* Mn₃Ge in I4/mmm, neutral point defect Mn_Ge, 32-site supercell, μ_Mn at the Mn-rich limit: PET-OMat-S (machine-learned potential) defect formation energy 0.14 eV
* V₂MnPd₆ in C2/m: vdW-DF-C09 (remark: doubtful) mean density of states in a window of roughly ±0.2 eV centred on E_F 0.971 states/eV per atom, spin polarisation in the vicinity of the Fermi level -24.55 %, highest spin moment of any atom 3.571 μ_B
* La₃Cu₂Zn in P4/mmm, (110) surface, 7.7-Å-thick slab: DFT (PBEsol) mean density of states in a window of roughly ±0.2 eV centred on E_F 1.041 states/eV per atom
* ordered Ga₀.₂₅Al₀.₇₅P₀.₂₅As₀.₇₅ in Pmm2, point defect In_Ga, 1 of 4 replaced: HSE06 hybrid DFT ΔE_sub 0.29 eV
* SrCo3Ge2 in P6/mmm, Al substituting for Ge, 1 in 12: HSE06 hybrid DFT mean density of states in a window of roughly ±0.4 eV centred on E_F 0.381 states/eV per atom
* PtBiSe in P2₁3, (001) surface, 12.9-Å-thick slab: DFT (PBEsol) mean density of states in a window of roughly ±0.2 eV centred on E_F 0.365 states/eV per atom
* TiRu₃Al₂ in P4/mmm: DFT (PBEsol) mean atomic volume 13.5 Å³/atom
* V₆PdSb in Pm3̄, point defect Ag_Pd, 1 of 4 replaced: DFT (PBEsol) mean density of states in a window of roughly ±0.4 eV centred on E_F 1.357 states/eV per atom, total spin moment per cell 0.000 μ_B, highest spin moment of any atom 0.000 μ_B
* RuRh2Ga3 in P4/mmm, neutral Ga vacancy (14-fold site), 24-atom cell, from the pure elements: TM (remark: doubtful: it includes the strain energy of another functional's geometry) defect formation energy 3.20 eV
* Nb₂CSTe in P3m1, isolated sheet, 3 layers thick: rVV10 (remark: doubtful) WF 5.96 eV
* Sc₈As₃Te₄S in R3̄m, neutral point defect V_Sc (next to 3 As and 3 Te), 32-atom supercell, referenced to the pure elements: r2SCAN meta-GGA defect formation energy 2.10 eV
* BaCuPd₂O₄ in Ama2: MACE-MPA-0 (machine-learned potential) bulk elastic modulus 128 GPa
* Zr₃GaN in Cmcm, (110) surface, 6.4-Å-thick slab: DFT (PBEsol) WF 3.45 eV
* Sc₂CoSi₂ in P4/mbm, (100) surface, 6.1-Å-thick slab: DFT (PBEsol) mean density of states in a window of roughly ±0.2 eV centred on E_F 1.014 states/eV per atom
* BaLaO in P4/nmm: HSE06 hybrid DFT mean density of states in a window of roughly ±0.4 eV centred on E_F 0.873 states/eV per atom
* Pb₄SnS₅ in I4/m: DFT (PBEsol) bulk elastic modulus 60 GPa
* ordered Hf₀.₅Ti₀.₅Rh₃In₂ in Amm2: r2SCAN meta-GGA mean density of states in a window of roughly ±0.4 eV centred on E_F 0.460 states/eV per atom, mixing energy relative to TiRh₃In₂ and HfRh₃In₂ in the Cmmm structure 3.637 meV atom⁻¹
* Zr₂Ru₃PdSi₃ in Amm2: optPBE-vdW (remark: doubtful: it includes the strain energy of another functional's geometry) formation energy from the elements -0.69 eV atom⁻¹
* BaPt₄Si₄ in I4/m, (100) surface, 16.9-Å-thick slab: r2SCAN meta-GGA WF 4.18 eV
* In8Sn in I4/mmm: DFT (PBEsol) mean atomic volume 25.4 Å³/atom
* Au₂Sn in I4/mmm: DFT-LDA (remark: doubtful: it includes the strain energy of another functional's geometry) formation energy from the elements -0.09 eV atom⁻¹
* Y₂MnPt₃Si₄ in P4̄m2, point defect Mg_Mn, 1 of 4 replaced: HSE06 hybrid DFT mean density of states in a window of roughly ±0.4 eV centred on E_F 0.284 states/eV per atom, spin polarisation in the vicinity of the Fermi level 1.87 %, total spin moment per cell 11.73 μ_B, highest spin moment of any atom 4.070 μ_B
* ordered HgSe₀.₇₅S₀.₂₅ in Cm: r2SCAN meta-GGA arithmetic mean of the Voigt and Reuss shear moduli 13.36 GPa, Hill Young's modulus E_H 36.88 GPa, highest phonon frequency at q = 0 for the cell used in the calculation 234.9 cm-1, mixing energy relative to HgSe and HgS in the P63mc structure 4.317 meV atom⁻¹, ν (Hill average) 0.380, polycrystalline longitudinal elastic wave velocity v_l 2.984 km s⁻¹
* Zr2Sc16As6P9S3 in P-1, middle pair: HSE06 hybrid DFT (remark: doubtful: it includes the strain energy of another functional's geometry) pair interaction energy (negative = attractive) -0.042 eV